r²SCAN + one-dimensional multiphonon theory with HSE06 coupling run on A-lanthanum oxide, La-site vanadium, net magnetization 0 μB (q = +2), 1 μB (q = +1) (remark: from an extrapolated curve; other routes probably dominate; depends on where the coupling is taken; such values missed their lab check badly, and real capture can be far faster) finished: electron capture cross section by direct multiphonon emission at 300 K for the defect in charge state +2 = 2e-15 cm²
HSE06 ΔSCF on r²SCAN+rVV10 geometries run on monoclinic HfO2(001) hydroxylated to 7.6 bridged OH groups/nm², surface Hf atom (bonded to 6 O, and to Cl of the adsorbate; 1.1 Å below the adsorbate-free surface's top heavy atom) beside the adsorbed product of the step O-H* + Si2Cl6 → O-Si(SiCl3)Cl2* + HCl (SiCl3 = trichlorosilyl), 0.95 nm⁻² coverage (remark: its lab check passed, but had no case like this; the product may have lower forms; less sure for a transition metal in a compound) finished: Hf 4f7/2 binding energy shift relative to the substrate peak = -0.11 eV
rev-vdW-DF2 run on elementary step *Hf(NH3)Br3 → *Hf(HBr)(NH2)Br2 on the Hf/N-terminated (100) surface of HfN (remark: this method missed its lab check) finished: activation barrier relative to the adsorbed reactant = 1.67 eV
PBEsol ΔSCF on r²SCAN+rVV10 geometries run on amorphous Ta2O5 surface with OH at an areal density of 4.7 nm⁻², N atom (in C8H26HfN4; bonded to H, 2 C and Hf; donating an H bond to O; one of 2 alike) of reacted Hf(NMe2)4 (turned into C8H26HfN4 (with H2 from the slab, on O)), 0.79 nm⁻² coverage (remark: its lab check passed, but had no case like this; one small patch, and a learned potential made the glass; the surface is metastable, as it has a lower form; other products may be lower) finished: N 1s core ionization energy (relative to the vacuum level of the surface with no adsorbate, calibrated using one experimental peak) = 404.84 eV
r²SCAN on HSE06 geometries run on 4H-SiC [P63mc], B on C's site next to Be on Si's site, 4H polytype, charge -2, spin 1/2, on the hexagonal site of Si and the quasi-cubic site of C, about Cs symmetry, nucleus: B with 3 Si at 1.91 Å and 1 Be at 2.12 Å, part of the defect and with the most spin (remark: in a test radical the isotropic part was over 25% off the all-electron value) finished: a_iso(¹¹B) = 98.5 MHz, ¹¹B anisotropic hyperfine constant b (A∥ = a + 2b) = 31.9 MHz
harmonic transition-state theory on r²SCAN+rVV10//rev-vdW-DF2 run on the reaction AlH(CH3)2* → AlH(CH3)* + CH3* on Al-terminated RuAl(100) precovered with 22.3 Ru per nm², 1.07 nm² cell (remark: the same calculation in rev-vdW-DF2 missed its lab check on clean surfaces' barriers; a bond is so stretched that an adsorbate may be little more than its pieces; the program warned about an electronic state; the surface itself rearranges; the layer rearranges into a lower form than its reference; the layer has a lower arrangement that the search missed; the layer is metastable; further bonds break past the saddle) finished: log10 k_b (s⁻¹ per site, unit coverages) at 300 °C = 8.3
r²SCAN-D4/SMD//B3LYP-D4 run on cleavage of the Si–O bond in the Hf silicate model cluster SiF3-OHf(OH)3 by aqueous HF, microsolvated by 3 extra waters, 1 mol/L etchant, associative route (remark: this method missed its lab check; includes the metal's uptake of water; the metal may hold too few waters; forms with a further bridge, which can be much lower, were left out) finished: ΔG(separated reactants → reactant complex) at 25 °C = -55.4 kJ/mol, ΔG‡(TS1) vs. separated reactants (Si–F formation, 25 °C) = -45.0 kJ/mol, free-energy difference at 25 °C (first intermediate, an adduct, minus separated reactants) = -66.9 kJ/mol, ΔG(separated reactants → TS2) at 25 °C with 2 H transfers in TS2 = -32.9 kJ/mol, relative Gibbs energy of the adduct INT2 (25 °C, separated reactants as zero) = -44.3 kJ/mol, ΔG‡ for Si-O bond formation via TS3 measured from the separated reactants at 25 °C = -29.0 kJ/mol
PBEsol on HSE06 geometries run on wurtzite AlN [P63mc], Ti on Al's site next to interstitial H, charge -1, spin 1/2, about Cs symmetry, nucleus: Al with 4 N at 1.85 to 1.91 Å, 3.22 Å from the atom with the most spin (remark: the isotropic part lacks core polarization) finished: ²⁷Al isotropic hyperfine coupling constant = 11.0 MHz, axial part b of the aluminum-27 hyperfine interaction (A∥ = A_iso + 2b) = 1.14 MHz
transition-state theory on RPBE//r²SCAN+rVV10 run on β-Si3N4(0001) with a mixed termination of 6.0 OH nm⁻² and 6.0 NH nm⁻², etch step (*N)2(*NH)Si(OH) + HF(g) + HF(g) → (*N)(*NH)SiF(OH) + *NH + HF(g) (HF breaking the Si-N back bond (to *N), with a second HF as the proton's relay), A_cell = 1.50 nm² (remark: r2SCAN+rVV10 missed its lab check on barriers; a higher saddle may lie on the way; the saddle may be that of another motion; the surface is metastable, as it has a lower form) finished: log10 of the rate constant in s⁻¹ for reaction from the adsorbed state at 25 °C = -10.2, log10 of the rate constant in s⁻¹ for reaction from the adsorbed state at 250 °C = -0.5, log10 of the rate constant in s⁻¹ for reaction from the adsorbed state at 600 °C = 4.6
PBEsol on HSE06 geometries run on zircon-type ZrSiO4, oxygen divacancy, charge +1, spin 1/2, about C2v symmetry, nucleus: Zr with 6 O at 2.11 to 2.23 Å, 2.95 Å from the atom with the most spin (remark: hardly checked against measurements for such a metal; much of the isotropic part may be the PAW potential's error; the isotropic part is numerically unsure by about 3 MHz; the orbital term is left out, and may be large; the isotropic part lacks core polarization) finished: isotropic hyperfine parameter a for zirconium-91 = 29.1 MHz
DFT-r2SCAN run on cubic hafnium carbide (HfC) [Fm-3m], Co diffusion via vacancies, substitutional on the C site, paired with V_C finished: magnetic moment of Co in the lowest-energy state = 1.55 μ_B, ΔV_rel (ground state) = 11.2 Å^3, shortest Co–Hf interatomic distance in the most stable configuration = 2.50 angstrom
transition-state theory on PBEsol with r²SCAN+rVV10's prefactor run on single Co adatom on Cu(111) with Ge in a quarter of its top layer (remark: not checked against measurements; the added element's arrangement is assumed) finished: rate constant k_hop(25 °C) per path, easiest direction = 1.7e+09 s⁻¹, rate constant k_hop(100 °C) per path, easiest direction = 7e+09 s⁻¹, rate constant k_hop(250 °C) per path, easiest direction = 3.6e+10 s⁻¹, rate constant k_hop(400 °C) per path, easiest direction = 9e+10 s⁻¹
DD-PBE0 on HSE06 geometries run on diamond (carbon), Sn at a substitutional site next to Mg at a substitutional site, charge -1, spin 1/2, about C1 symmetry, nucleus: Mg with 9 C at 1.82 to 2.07 Å and 1 Sn at 2.30 Å, part of the defect, 1.82 Å from the atom with the most spin finished: N↑ − N↓ in the atom's Voronoi cell = 0.016 electrons
DFT-r2SCAN run on cubic ordered Mg0.125Zn0.875Se [F-43m], Mg-site Bi, ordered alloy finished: unpaired-spin count for q = +1 = 0.0, unpaired-spin count for q = 0 = 1
optB86b-vdW on r²SCAN geometries run on tetragonal tantalum (Ta) [P42/mnm], Rh(i) diffusion (remark: not checked against measurements; activation energies built on it missed their lab check) finished: activation energy for migration in three dimensions = 1.26 eV
r²SCAN on r²SCAN+rVV10 geometries run on hydroxylated SnO2(110) surface of rutile carrying 4.7 terminal plus 4.7 bridging OH per nm², C atom (in C2H3O2; bonded to 2 O and C) of the adsorbed product of the step OH* + AcOH → OAc* + H2O, 0.78 nm⁻² coverage (remark: the product may have lower forms) finished: Bader charge on C in the ground state = 1.65 e, Bader charge of C with the core hole (hole charge included) = 0.49 e, ΔN_Bader of the adsorbate (core-hole state minus ground state, overestimates charge transfer) = 0.21